Simulation summary

Task: estimate the B2GP-PLYP-D3(BJ)//ωB97X-D3(BJ) result for the gas-phase ion-pair formation e⁻ + Nb(NtBu)Cl3 → Nb(NtBu)Cl2⁺ + Cl⁻ + e⁻ (remark: not checked against measurements).
Answer: thermochemical threshold at 0 K 8.61 eV

Task: estimate the DFT (r2SCAN) result for a Zn atom (bonded to 4 O; 3.65 Å from the defect) at an O vacancy holding two H (charge 0; as two H on metals; the missing O was bonded to 2 Ga and 1 Zn; nearest metals Zn at 1.7 Å, Ga at 2.0 Å, Ga at 2.7 Å, Zn at 2.8 Å and Zn at 3.5 Å) in low-density non-crystalline InGaZnO$_4$ (mass density 5.24 g/cm³) (remark: such values missed their lab check; a learned potential made the glass; includes a lasting rearrangement of the glass).
Answer: ⁶⁷Zn C_Q 34.6 MHz and electric-field-gradient (EFG) asymmetry η 0.13